Calculated properties

Ti4N (space group Pm-3m, #221), at the lattice parameters of Zr4N
functional: MVS
computed E_gap: 0.00 eV

SrPbCdO2Br2 (space group Cm)
functional: HSEsol
computed smallest valence-to-conduction band gap at the same k-point: 3.785 eV
hole effective mass (harmonic mean over directions): 1.441 m₀
G_Hill: 19.09 GPa
Young's modulus E in the Hill approximation: 49.66 GPa
Poisson's ratio (Hill): 0.301
speed of sound (longitudinal, polycrystalline): 3.249 km/s

Zn2Cd3Se3Te2 (space group Cm, #8)
functional: Stillinger-Weber (force field)
bulk modulus: 56 GPa

Sc2S3 (space group R-3c, #167)
functional: PBEsol
V/N: 20.6 Å^3/atom